Relaxed structures from a DFT study of these cases:
- a Ga dangling bond (backed by three N) with added F near the interface of SiO2 on GaN(1-100)
- a Ga dangling bond (backed by three N) near the interface of SiO2 on GaN(1-100)

They can include metastable forms and reference structures, such as a clean host or a free molecule. Learned potentials proposed many of the starting structures, and made any amorphous part.

A periodic cell (FGa80H4N80O70Si35, net moment 1 μB), relaxed in HSE06:
270
Lattice="12.7344 0 0 0 10.3688 0 -0.7418 0.9081 25.2844" pbc="T T T"
N 10.894 4.693 0.406
Ga 10.907 2.72 0.587
N 4.578 4.83 0.619
Ga 10.93 7.924 0.62
Ga 1.396 8.033 0.586
Ga 7.72 8.01 0.639
N 10.851 9.88 0.635
N 1.465 10.026 0.591
Ga 1.404 2.785 0.68
N 7.708 4.595 0.684
N 1.398 4.736 0.661
Ga 4.594 2.874 0.796
Ga 4.562 8.051 0.763
N 4.625 10.007 0.809
Ga 7.729 2.686 0.933
N 7.694 9.979 0.884
Ga 12.521 0.226 1.485
Ga 9.331 5.351 1.519
Ga 12.483 5.413 1.457
N 12.512 2.176 1.566
Ga 6.171 5.418 1.64
Ga 2.973 5.47 1.579
N 9.316 7.3 1.555
N 2.94 7.412 1.621
N 12.547 7.365 1.55
Ga 9.342 0.206 1.702
Ga 2.99 0.275 1.676
N 9.403 2.147 1.712
N 2.984 2.223 1.673
N 6.161 7.362 1.661
Ga 6.147 0.258 1.823
N 6.112 2.197 1.827
N 12.503 4.774 3.338
Ga 12.512 2.811 3.407
N 2.982 4.793 3.415
N 9.335 4.761 3.391
Ga 2.98 8.018 3.439
Ga 9.304 7.965 3.379
Ga 12.532 7.983 3.385
N 12.527 9.953 3.363
Ga 2.969 2.84 3.494
Ga 9.367 2.812 3.506
N 6.152 4.794 3.482
Ga 6.159 7.991 3.5
N 9.34 9.922 3.503
N 2.974 9.976 3.484
Ga 6.148 2.845 3.6
N 6.148 9.942 3.597
Ga 1.363 5.414 4.315
Ga 10.93 5.404 4.32
N 1.408 7.362 4.291
N 10.895 7.355 4.258
Ga 1.353 0.227 4.357
Ga 7.767 0.221 4.443
Ga 10.959 0.214 4.351
N 1.358 2.182 4.369
N 7.774 2.181 4.443
N 10.958 2.16 4.391
Ga 4.548 5.433 4.393
Ga 7.767 5.413 4.377
N 4.552 7.38 4.405
N 7.758 7.36 4.403
Ga 4.542 0.242 4.45
N 4.538 2.196 4.455
Ga 1.417 7.988 6.131
Ga 10.809 8.044 6.083
Ga 1.37 2.8 6.211
Ga 10.93 2.781 6.223
N 1.39 4.748 6.167
N 10.895 4.718 6.162
N 4.558 4.79 6.236
N 7.756 4.784 6.224
Ga 7.741 8.002 6.246
N 1.368 9.942 6.209
N 10.929 9.971 6.212
Ga 4.548 2.836 6.271
Ga 7.763 2.83 6.265
Ga 4.56 8.014 6.25
N 4.549 9.967 6.269
N 7.756 9.955 6.27
N 12.427 7.184 6.42
Ga 2.947 5.44 7.133
Ga 6.162 5.423 7.146
Ga 9.36 5.406 7.139
Ga 12.505 5.355 7.058
N 2.952 2.179 7.156
N 6.161 2.196 7.164
N 9.345 2.184 7.189
N 12.518 2.152 7.16
N 2.982 7.397 7.177
N 6.153 7.374 7.167
N 9.353 7.368 7.153
Ga -0.205 10.551 7.166
Ga 2.947 10.588 7.168
Ga 6.149 10.608 7.158
Ga 9.349 10.607 7.161
F 0.711 7.157 8.233
Ga -0.219 2.842 8.976
Ga 6.168 2.844 8.991
Ga 9.347 2.843 9.021
Ga 2.961 2.857 8.969
N -0.217 4.802 8.964
N 2.949 4.822 8.979
N 6.177 4.798 8.993
N 9.365 4.797 8.996
Ga 6.163 8.018 9.005
Ga 9.405 8.024 8.987
N -0.183 9.969 9.046
N 2.954 9.967 9.007
N 6.154 9.971 8.984
N 9.369 9.976 8.996
Ga 2.959 8.017 9.089
Ga -0.068 8.137 9.567
N 1.375 2.2 9.876
N 4.565 2.195 9.868
Ga 7.778 5.415 9.933
Ga 1.372 5.494 9.938
Ga 4.564 5.452 9.876
N 7.794 7.37 9.867
Ga 4.558 10.597 9.91
Ga 7.744 10.628 9.877
Ga 10.942 10.632 9.934
N 7.746 2.217 9.951
N 10.938 2.214 9.95
Ga 10.95 5.411 9.95
N 4.581 7.4 9.987
N 10.975 7.377 10.015
Ga 1.417 10.621 9.986
N 1.55 7.426 10.397
Ga 1.377 2.884 11.657
Ga 4.556 2.862 11.666
N 1.355 4.83 11.743
N 4.561 4.82 11.683
Ga 7.778 8.041 11.657
N 4.535 9.968 11.733
N 7.728 9.986 11.678
Ga 7.716 2.843 11.811
Ga 10.946 2.866 11.789
N 7.792 4.786 11.796
N 10.913 4.813 11.815
N 1.39 9.972 11.825
N 10.954 9.96 11.751
Ga 4.584 8.033 11.858
Ga 10.94 8.01 11.861
Ga 1.486 8.056 12.223
N 2.96 2.251 12.532
N -0.166 2.165 12.629
N 9.339 2.16 12.643
N 6.258 7.341 12.629
Ga 9.322 10.596 12.605
N 6.094 2.149 12.72
Ga 2.984 5.425 12.664
Ga 6.151 5.387 12.652
N 9.309 7.427 12.694
Ga -0.206 10.568 12.737
Ga 2.984 10.649 12.747
Ga 6.138 10.553 12.669
Ga -0.208 5.384 12.777
Ga 9.34 5.442 12.825
N -0.243 7.336 12.979
N 3.141 7.377 13.183
H 9.361 2.434 13.625
Si 2.905 2.885 14.174
O 6 4.415 14.178
O 2.895 4.468 14.17
O 6.097 9.543 14.19
O 9.161 9.791 14.201
H 2.946 10.3 14.229
Si 0.043 2.778 14.259
Si 5.765 2.848 14.326
O -0.193 4.354 14.277
Si 6.381 7.976 14.275
Si 9.21 8.2 14.293
O -0.232 9.623 14.307
O 9.446 5.032 14.602
Si 12.137 8.089 14.57
O 1.517 2.32 14.787
O 4.283 2.373 14.827
Si 3.671 7.473 14.937
O 7.829 7.625 14.929
O 5.246 7.077 14.99
O 10.591 7.78 14.99
O 11.663 1.929 15.06
O 6.687 2.162 15.424
O 3.713 8.913 15.717
O 0.157 7.39 15.803
O 2.873 6.447 15.888
Si 9.354 4.709 16.173
O 7.897 4.138 16.543
Si 11.363 2.291 16.6
O 10.373 3.531 16.595
Si 7.265 2.699 16.828
O 8.239 1.476 17.148
O 0.023 2.716 17.276
O 9.627 5.873 17.256
Si 3.908 9.167 17.32
O 10.769 1.024 17.397
Si 0.104 7.592 17.42
Si 2.798 6.421 17.515
O 0.402 9.169 17.613
O 2.802 10.297 17.67
O 1.257 6.596 17.968
O 3.64 7.715 18.001
O 5.295 9.633 18.031
O 6.273 2.932 18.06
Si 9.36 1.07 18.192
O 3.432 5.101 18.186
O 11.487 7.289 18.223
Si 1.449 9.996 18.505
Si 10.12 6.537 18.636
Si 0.432 2.509 18.822
O 9.032 10.017 18.798
O 0.825 0.976 19.083
O 1.641 3.477 19.115
O 8.94 7.509 19.145
O 9.421 2.228 19.32
O 4.143 2.8 19.393
Si 3.103 4.021 19.355
Si 5.728 2.554 19.522
Si 5.639 9.848 19.626
O 1.852 9.015 19.695
O 11.951 2.938 19.771
Si 8.561 8.9 19.844
O 6.041 1.021 19.865
O 10.433 5.593 19.936
O 6.951 8.986 20.063
Si 10.595 2.387 20.425
O 4.327 9.55 20.547
O 6.386 3.427 20.721
O 3.126 4.665 20.824
O 3.305 7.225 20.921
Si 2.927 8.771 20.851
O 10.896 0.906 20.955
O 8.162 5.328 21.146
O 5.474 5.821 21.221
O 9.434 9.096 21.209
Si 9.758 5.069 21.32
O 10.076 3.486 21.478
Si 6.689 4.789 21.529
Si 3.878 5.879 21.531
O 12.066 8.987 21.766
Si 10.721 9.907 21.789
O 2.071 9.154 22.153
O 10.342 5.743 22.704
Si 0.587 9.286 22.783
O 6.708 4.667 23.15
O 3.485 5.775 23.106
O 0.316 10.87 23.112
O 10.528 10.417 23.303
O 2.63 0.899 23.837
O 8.214 11.043 23.815
O 8.27 6.593 23.945
O 5.427 11.08 23.87
Si 9.876 6.45 24.093
O 5.635 6.799 24.117
O 0.551 8.42 24.138
Si 6.902 5.835 24.24
Si 9.746 1.03 24.278
Si 1.096 1.285 24.255
O 10.441 7.908 24.344
O 10.094 2.59 24.36
O 0.782 2.845 24.361
Si 4.046 6.609 24.357
H 6.981 8.754 24.405
Si 6.86 1.168 24.53
Si 4.033 1.306 24.489
O 4.08 2.897 24.538
O 3.499 8.093 24.484
O 6.954 2.738 24.652
H 0.686 5.978 24.98

A periodic cell (FGa80H4N80O70Si35, net moment 1 μB), relaxed in HSE06:
270
Lattice="12.7344 0 0 0 10.3688 0 -0.7418 0.9081 25.2844" pbc="T T T"
N 10.898 4.705 0.415
Ga 10.91 2.731 0.588
N 4.582 4.839 0.627
Ga 10.938 7.938 0.646
Ga 1.398 8.047 0.603
N 10.855 9.892 0.642
N 1.469 10.038 0.597
Ga 1.411 2.795 0.679
N 7.719 4.614 0.696
N 1.401 4.748 0.665
Ga 7.738 8.021 0.676
Ga 4.601 2.882 0.794
Ga 4.555 8.059 0.798
N 4.629 10.014 0.817
Ga 7.735 2.7 0.933
N 7.701 9.99 0.893
Ga 12.525 0.239 1.487
Ga 9.343 5.365 1.54
Ga 12.487 5.428 1.462
N 12.515 2.19 1.565
Ga 6.176 5.429 1.649
Ga 2.975 5.482 1.585
N 9.341 7.314 1.606
N 12.554 7.379 1.587
Ga 9.347 0.218 1.71
Ga 2.996 0.282 1.681
N 2.991 2.234 1.671
N 9.407 2.162 1.718
N 2.923 7.422 1.667
N 6.166 7.372 1.673
Ga 6.153 0.271 1.827
N 6.119 2.21 1.828
N 12.508 4.792 3.34
Ga 12.519 2.83 3.401
N 2.983 4.816 3.42
N 9.357 4.783 3.419
Ga 9.339 7.975 3.435
Ga 12.538 8.005 3.423
N 12.53 9.968 3.366
Ga 9.37 2.831 3.51
Ga 2.98 2.861 3.487
N 6.162 4.806 3.489
Ga 2.951 8.017 3.497
Ga 6.163 8.005 3.508
N 9.352 9.934 3.511
N 2.981 9.975 3.485
Ga 6.154 2.857 3.602
N 6.156 9.955 3.599
Ga 1.367 0.25 4.337
N 1.366 2.188 4.334
Ga 1.36 5.412 4.332
Ga 10.959 5.422 4.344
Ga 7.774 0.232 4.448
Ga 10.964 0.241 4.352
Ga 4.548 0.255 4.45
N 7.781 2.193 4.445
N 10.966 2.195 4.394
Ga 4.554 5.446 4.401
Ga 7.773 5.428 4.389
N 1.358 7.375 4.425
N 4.554 7.391 4.41
N 7.766 7.374 4.411
N 10.943 7.371 4.36
N 4.542 2.21 4.453
N 1.408 4.671 6.124
Ga 1.41 2.738 6.183
Ga 10.928 2.787 6.229
N 4.561 4.805 6.237
N 7.772 4.792 6.229
N 10.954 4.785 6.21
Ga 1.427 8.097 6.231
Ga 10.846 8.065 6.157
N 1.405 10.048 6.191
N 10.923 10.021 6.199
Ga 7.765 2.84 6.269
Ga 4.561 2.854 6.272
Ga 4.581 8.032 6.25
Ga 7.747 8.012 6.252
N 4.57 9.98 6.262
N 7.762 9.965 6.27
Ga 2.928 5.45 7.134
N 9.351 7.37 7.148
N -0.209 2.193 7.159
N 2.981 2.184 7.158
N 6.17 2.204 7.164
N 9.35 2.201 7.191
Ga -0.158 4.99 7.202
Ga 6.165 5.428 7.152
Ga 9.361 5.42 7.164
N 3.009 7.426 7.165
N 6.161 7.377 7.166
N 12.455 7.944 7.155
Ga -0.2 10.584 7.161
Ga 2.984 10.61 7.173
Ga 6.159 10.616 7.162
Ga 9.348 10.617 7.168
F 0.945 6.351 7.923
Ga -0.241 2.708 9.05
Ga 2.964 2.841 8.975
Ga 6.163 2.839 8.997
Ga 9.334 2.832 9.036
N 2.952 4.791 8.972
N 6.167 4.792 8.991
N 9.34 4.782 9.001
Ga 6.146 8.012 9.006
Ga 9.38 8.002 8.986
N -0.2 10.036 9.035
N 2.962 9.959 8.996
N 6.147 9.963 8.981
N 9.351 9.957 8.988
N 12.454 4.623 9.09
Ga 2.958 8.011 9.059
Ga -0.16 8.087 9.118
N 1.397 2.157 9.887
N 4.568 2.18 9.871
Ga 4.55 5.433 9.875
Ga 7.758 5.402 9.941
Ga 1.34 5.454 9.894
N 10.973 7.348 9.944
N 7.771 7.355 9.861
Ga 4.555 10.588 9.913
Ga 7.735 10.615 9.879
Ga 10.921 10.592 9.941
N 7.734 2.204 9.956
N 10.888 2.161 9.98
Ga 10.917 5.379 9.971
N 4.557 7.384 9.98
Ga 1.409 10.578 9.973
N 1.41 7.422 10.147
Ga 7.774 8.027 11.648
Ga 4.552 2.842 11.67
Ga 1.38 2.876 11.652
N 1.357 4.834 11.723
N 4.559 4.799 11.68
N 10.945 9.93 11.745
N 4.533 9.953 11.731
N 7.722 9.972 11.676
Ga 7.709 2.825 11.82
Ga 10.93 2.841 11.805
N 7.782 4.768 11.799
N 10.893 4.789 11.829
Ga 4.574 8.018 11.847
Ga 10.962 7.982 11.784
N 1.392 9.936 11.794
Ga 1.422 8.015 12.048
N 2.954 2.228 12.53
N -0.166 2.143 12.621
N 6.25 7.326 12.61
Ga 9.321 10.57 12.605
N 6.088 2.132 12.729
N 9.327 2.135 12.659
Ga 2.979 5.408 12.654
Ga 6.142 5.37 12.652
N 9.319 7.412 12.653
Ga -0.204 10.54 12.708
Ga 6.133 10.537 12.669
Ga 2.969 10.618 12.736
Ga -0.213 5.363 12.759
Ga 9.331 5.432 12.825
N -0.243 7.316 12.923
N 3.109 7.364 13.118
H 9.343 2.403 13.642
Si 2.898 2.864 14.17
O 2.887 4.448 14.158
O 5.992 4.401 14.18
O 6.098 9.525 14.187
O 9.153 9.762 14.198
H 2.921 10.289 14.22
Si 0.041 2.758 14.251
Si 5.756 2.833 14.332
O -0.187 4.335 14.26
Si 6.374 7.956 14.255
Si 9.215 8.17 14.259
O -0.234 9.607 14.281
Si 12.144 8.069 14.523
O 9.443 5.037 14.603
O 1.511 2.3 14.787
O 4.274 2.356 14.829
O 5.217 7.066 14.947
Si 3.642 7.471 14.891
O 7.828 7.589 14.891
O 10.6 7.746 14.945
O 11.655 1.925 15.061
O 6.672 2.155 15.441
O 3.701 8.904 15.69
O 0.156 7.38 15.768
O 2.855 6.444 15.851
Si 9.347 4.714 16.172
O 7.889 4.142 16.531
Si 11.361 2.301 16.599
O 10.37 3.54 16.596
Si 7.26 2.707 16.834
O 8.237 1.488 17.161
O 0.022 2.73 17.273
O 9.609 5.874 17.263
Si 3.902 9.155 17.294
O 10.769 1.038 17.407
Si 0.098 7.583 17.385
Si 2.788 6.412 17.48
O 0.403 9.157 17.589
O 2.799 10.286 17.651
O 1.248 6.585 17.938
O 3.632 7.703 17.972
O 5.287 9.623 18.015
O 6.281 2.958 18.075
Si 9.361 1.085 18.201
O 3.42 5.093 18.16
O 11.484 7.285 18.198
Si 1.445 9.986 18.485
Si 10.119 6.544 18.633
Si 0.434 2.506 18.814
O 9.034 10.032 18.808
O 0.818 0.967 19.059
O 1.648 3.463 19.121
O 8.944 7.522 19.146
O 9.423 2.241 19.332
Si 3.103 4.03 19.348
O 4.151 2.817 19.407
Si 5.734 2.565 19.531
Si 5.632 9.853 19.609
O 1.846 9.013 19.684
O 6.042 1.025 19.847
O 11.959 2.935 19.772
Si 8.558 8.911 19.846
O 10.435 5.609 19.941
O 6.945 8.993 20.054
Si 10.602 2.396 20.432
O 4.318 9.57 20.532
O 6.393 3.422 20.744
O 3.119 4.693 20.811
Si 2.923 8.784 20.842
O 3.324 7.245 20.924
O 10.896 0.915 20.966
O 8.168 5.329 21.159
O 5.48 5.82 21.224
O 9.427 9.105 21.216
Si 9.767 5.081 21.326
O 10.095 3.501 21.486
Si 6.694 4.791 21.542
Si 3.884 5.893 21.529
O 12.062 8.99 21.779
Si 10.717 9.913 21.795
O 2.065 9.158 22.148
O 10.348 5.761 22.712
Si 0.586 9.294 22.79
O 3.493 5.794 23.108
O 0.319 10.878 23.116
O 6.707 4.687 23.166
O 10.53 10.421 23.312
O 2.634 0.901 23.843
O 8.217 11.049 23.822
O 5.433 11.079 23.881
O 8.277 6.612 23.952
Si 9.881 6.465 24.103
O 5.637 6.824 24.133
O 0.555 8.435 24.153
Si 9.749 1.036 24.283
Si 1.101 1.293 24.258
Si 6.906 5.86 24.251
O 10.094 2.598 24.365
O 0.79 2.853 24.362
Si 4.047 6.623 24.366
O 10.451 7.919 24.373
H 7.038 8.744 24.445
Si 6.865 1.174 24.537
Si 4.037 1.306 24.495
O 4.086 2.898 24.54
O 3.482 8.099 24.52
O 6.958 2.745 24.656
H 0.69 5.992 24.984

A periodic cell (FGa80H4N80O70Si35, charge -1), relaxed in HSE06:
270
Lattice="12.7344 0 0 0 10.3688 0 -0.7418 0.9081 25.2844" pbc="T T T"
N 10.892 4.711 0.413
Ga 10.905 2.737 0.598
N 4.576 4.846 0.628
Ga 1.391 8.051 0.612
N 10.849 9.898 0.644
N 1.462 10.043 0.601
Ga 1.403 2.801 0.691
N 7.712 4.619 0.694
N 1.395 4.754 0.668
Ga 10.932 7.942 0.651
Ga 7.735 8.026 0.678
Ga 4.592 2.888 0.808
Ga 4.548 8.064 0.803
N 4.621 10.021 0.822
Ga 7.731 2.707 0.942
N 7.696 9.997 0.894
Ga 12.518 0.244 1.503
Ga 9.336 5.371 1.546
Ga 12.482 5.431 1.475
N 12.509 2.194 1.57
Ga 2.968 5.486 1.597
N 9.335 7.32 1.605
N 12.547 7.384 1.581
Ga 9.343 0.222 1.72
Ga 2.986 0.288 1.696
N 2.982 2.238 1.68
N 9.402 2.167 1.721
Ga 6.17 5.434 1.655
N 2.92 7.429 1.666
N 6.163 7.377 1.667
Ga 6.147 0.277 1.832
N 6.113 2.216 1.83
N 12.497 4.791 3.336
Ga 12.512 2.829 3.418
N 2.977 4.815 3.421
N 9.345 4.784 3.41
Ga 9.342 7.978 3.447
Ga 12.529 8.006 3.428
N 12.523 9.973 3.369
Ga 9.37 2.833 3.521
Ga 2.963 2.86 3.506
N 6.154 4.81 3.488
Ga 2.942 8.024 3.506
Ga 6.163 8.007 3.507
N 9.346 9.938 3.513
N 2.969 9.983 3.494
Ga 6.148 2.863 3.609
N 6.151 9.957 3.597
Ga 1.351 5.419 4.338
Ga 1.352 0.243 4.372
Ga 10.957 0.238 4.372
N 1.355 2.193 4.364
N 7.774 2.195 4.442
N 10.959 2.192 4.402
Ga 4.545 5.447 4.409
Ga 7.767 5.429 4.391
Ga 10.945 5.424 4.353
N 1.354 7.376 4.402
N 4.556 7.393 4.395
N 7.762 7.375 4.406
N 10.937 7.375 4.356
Ga 7.768 0.235 4.451
Ga 4.542 0.262 4.45
N 4.537 2.214 4.45
N 1.361 4.749 6.141
Ga 1.361 2.82 6.215
Ga 10.947 2.832 6.241
N 4.56 4.794 6.235
N 7.761 4.789 6.225
N 10.932 4.784 6.194
Ga 4.589 8.047 6.234
Ga 10.904 8.04 6.196
N 1.366 9.969 6.205
N 10.927 9.991 6.203
Ga 4.543 2.845 6.278
Ga 7.766 2.839 6.271
Ga 1.366 8.004 6.26
Ga 7.755 8.011 6.253
N 4.565 9.994 6.256
N 7.757 9.966 6.268
N 2.951 2.172 7.142
Ga 6.159 5.424 7.149
N 3.046 7.449 7.138
N 9.345 7.37 7.145
N 12.429 7.448 7.131
N 6.164 2.201 7.162
N 9.353 2.197 7.181
N 12.515 2.167 7.151
Ga -0.205 5.441 7.172
Ga 2.935 5.443 7.166
Ga 9.36 5.418 7.151
N 6.164 7.375 7.156
Ga 2.95 10.587 7.159
Ga 6.154 10.615 7.16
Ga 9.356 10.613 7.155
Ga 12.522 10.582 7.153
F 1.361 6.248 8.145
Ga -0.239 2.796 8.987
Ga 2.974 2.796 8.974
Ga 6.166 2.831 8.994
Ga 9.343 2.825 9.023
N 3.026 4.711 9.012
N 12.444 4.71 9.034
N 6.185 4.783 8.991
N 9.338 4.774 8.995
Ga -0.169 7.987 9.044
Ga 6.142 8 8.997
Ga 9.375 7.999 8.978
N -0.205 9.948 8.991
N 2.956 9.955 8.992
N 6.148 9.951 8.976
N 9.351 9.957 8.982
Ga 2.947 7.998 9.051
N 1.368 2.147 9.865
N 4.584 2.149 9.877
Ga 1.372 5.429 9.905
Ga 4.572 5.411 9.885
Ga 7.768 5.397 9.934
N 7.766 7.349 9.86
N 10.952 7.346 9.949
Ga 1.378 10.554 9.945
Ga 4.553 10.566 9.906
Ga 7.738 10.609 9.868
Ga 10.944 10.581 9.907
N 7.74 2.196 9.952
N 10.915 2.163 9.951
Ga 10.916 5.383 9.96
N 4.557 7.37 9.979
N 1.411 7.428 10.192
Ga 1.375 2.856 11.631
Ga 7.773 8.02 11.642
Ga 4.556 2.835 11.662
N 1.359 4.813 11.736
N 4.573 4.791 11.698
N 4.531 9.94 11.73
N 10.948 9.935 11.728
N 7.72 9.965 11.669
Ga 7.714 2.821 11.809
Ga 10.936 2.836 11.775
N 7.787 4.764 11.801
N 10.895 4.783 11.824
Ga 4.571 8.005 11.839
Ga 10.964 7.986 11.768
N 1.383 9.95 11.79
Ga 1.411 8.027 12.042
N 2.954 2.225 12.522
N -0.17 2.144 12.619
N 9.334 2.131 12.641
N 6.252 7.322 12.614
Ga 9.324 10.567 12.582
N 6.093 2.126 12.728
Ga -0.213 5.361 12.749
Ga 2.981 5.401 12.653
Ga 6.151 5.363 12.66
N 9.321 7.412 12.652
Ga -0.21 10.543 12.7
Ga 6.132 10.531 12.658
Ga 2.965 10.615 12.722
Ga 9.338 5.43 12.815
N -0.25 7.316 12.927
N 3.11 7.36 13.125
H 9.359 2.399 13.623
Si 0.04 2.764 14.241
Si 2.898 2.861 14.159
O 2.898 4.445 14.165
O 6.008 4.392 14.192
O 6.099 9.527 14.187
O 9.159 9.766 14.184
H 2.916 10.289 14.208
Si 5.758 2.825 14.326
O -0.191 4.34 14.262
Si 6.376 7.958 14.253
Si 9.215 8.174 14.251
O -0.247 9.611 14.278
Si 12.136 8.072 14.516
O 9.444 5.042 14.603
O 1.51 2.304 14.781
O 4.274 2.349 14.822
Si 3.644 7.471 14.882
O 7.83 7.599 14.894
O 5.222 7.073 14.959
O 10.595 7.752 14.954
O 11.658 1.933 15.064
O 6.665 2.146 15.446
O 3.696 8.904 15.689
O 0.153 7.388 15.767
O 2.857 6.448 15.852
Si 9.347 4.719 16.168
O 7.892 4.14 16.531
Si 11.366 2.312 16.597
O 10.374 3.551 16.604
Si 7.257 2.709 16.829
O 8.235 1.492 17.166
O 0.024 2.739 17.278
O 9.6 5.878 17.266
Si 3.9 9.157 17.288
O 10.773 1.051 17.41
Si 0.095 7.589 17.379
Si 2.786 6.419 17.477
O 0.397 9.164 17.593
O 2.797 10.289 17.651
O 1.246 6.593 17.936
O 3.631 7.708 17.975
O 5.283 9.629 18.013
O 6.279 2.963 18.072
Si 9.364 1.095 18.201
O 3.415 5.101 18.163
O 11.482 7.288 18.196
Si 1.444 9.99 18.484
Si 10.115 6.55 18.631
Si 0.433 2.51 18.817
O 9.041 10.042 18.811
O 0.82 0.972 19.061
O 1.646 3.468 19.13
O 8.944 7.532 19.146
O 9.422 2.251 19.333
O 4.149 2.827 19.408
Si 3.1 4.039 19.351
Si 5.733 2.573 19.528
Si 5.629 9.86 19.605
O 1.845 9.017 19.683
O 6.036 1.032 19.845
O 11.96 2.94 19.777
Si 8.559 8.92 19.846
O 10.431 5.618 19.942
O 6.945 9.003 20.049
Si 10.6 2.404 20.434
O 4.316 9.576 20.53
O 6.393 3.43 20.74
O 3.117 4.701 20.813
Si 2.92 8.792 20.844
O 3.321 7.253 20.927
O 10.891 0.921 20.965
O 8.164 5.335 21.156
O 5.476 5.826 21.221
O 9.425 9.113 21.217
Si 9.764 5.091 21.33
O 10.093 3.511 21.486
Si 6.691 4.797 21.544
Si 3.881 5.901 21.535
O 12.059 9.003 21.781
Si 10.713 9.923 21.802
O 2.061 9.171 22.145
O 10.345 5.771 22.712
Si 0.583 9.307 22.796
O 3.486 5.802 23.11
O 0.315 10.891 23.119
O 6.702 4.689 23.164
O 10.523 10.436 23.312
O 2.628 0.909 23.846
O 8.21 11.061 23.822
O 8.27 6.61 23.941
O 5.426 11.092 23.884
Si 9.874 6.471 24.109
O 5.631 6.824 24.123
O 0.554 8.446 24.154
Si 9.741 1.046 24.293
Si 1.095 1.301 24.27
Si 6.9 5.861 24.254
O 10.087 2.607 24.367
O 0.785 2.861 24.369
Si 4.043 6.629 24.373
O 10.435 7.93 24.367
H 7.033 8.752 24.445
Si 6.858 1.184 24.543
Si 4.029 1.315 24.505
O 4.074 2.907 24.547
O 3.484 8.107 24.516
O 6.95 2.755 24.66
H 0.684 5.997 24.988
